Simulation summary

Formula, Case, Method, Remark, Stable charge with the Fermi level at the VBM of amorphous InGa3Zn2O8 [e], Stable charge with the Fermi level at the CBM of amorphous InGa3Zn2O8 [e]
interstitial F near the interface of amorphous HfO2 on amorphous InGa3Zn2O8, "5.4 Å into the amorphous InGa3Zn2O8 from interface 1, bonded to 1 Ga at charge +1, bonded to 2 Zn at charge -1", DFT (r2SCAN), one site in one model; shallow levels aren't counted; includes a wider rearrangement of the stack; the defect moves or rebonds away from this site, 1, -1